Computed values

With r2SCAN+U, we obtain for Ni(VO)₂(PO₄)₂·4H₂O (#87) a rms displacement along one axis at 298 K (Ni) of 0.101 Å, a rms displacement along one axis at 298 K (V) of 0.071 Å, a rms displacement along one axis at 298 K (H) of 0.175 Å, a rms displacement along one axis at 298 K (P) of 0.074 Å and a rms displacement along one axis at 298 K (O) of 0.107 Å.

Calculations on K₆CoSe₄ (#186) with r2SCAN+rVV10 yield a rms displacement along one axis at 298 K (K) of 0.156 Å, a rms displacement along one axis at 298 K (Co) of 0.120 Å and a rms displacement along one axis at 298 K (Se) of 0.131 Å.

Calculations on plutonium pentafluoride (#87) with r2SCAN+rVV10 yield a rms displacement along one axis at 298 K (Pu) of 0.119 Å and a rms displacement along one axis at 298 K (F) of 0.161 Å.

With r2SCAN meta-GGA, we obtain for Mg₄AgZn (#97) a rms displacement along one axis at 298 K (Mg) of 0.126 Å, a rms displacement along one axis at 298 K (Ag) of 0.109 Å and a rms displacement along one axis at 298 K (Zn) of 0.112 Å.

Calculations on thenardite-type cadmium orthosilicate with r2SCAN meta-GGA yield a rms displacement along one axis at 298 K (Cd) of 0.087 Å, a rms displacement along one axis at 298 K (Si) of 0.071 Å and a rms displacement along one axis at 298 K (O) of 0.091 Å.

With r2SCAN meta-GGA, we obtain for SrCaW₂O₈ (#119) a rms displacement along one axis at 298 K (Sr) of 0.099 Å, a rms displacement along one axis at 298 K (Ca) of 0.107 Å, a rms displacement along one axis at 298 K (W) of 0.094 Å and a rms displacement along one axis at 298 K (O) of 0.137 Å.

With r2SCAN meta-GGA, we obtain for Ni21InB20 (Pm-3m) a rms displacement along one axis at 298 K (Ni) of 0.073 Å, a rms displacement along one axis at 298 K (In) of 0.105 Å and a rms displacement along one axis at 298 K (B) of 0.067 Å.

With r2SCAN+U, we obtain for AgNiFeF₆ (#163) a rms displacement along one axis at 298 K (Ag) of 0.125 Å, a rms displacement along one axis at 298 K (Ni) of 0.108 Å, a rms displacement along one axis at 298 K (Fe) of 0.107 Å and a rms displacement along one axis at 298 K (F) of 0.135 Å.